DFT results

- MnFePdNi5 (#38), -3.6% [010] uniaxial strain: DFT-PBE net magnetization 1.22 Bohr magnetons per atom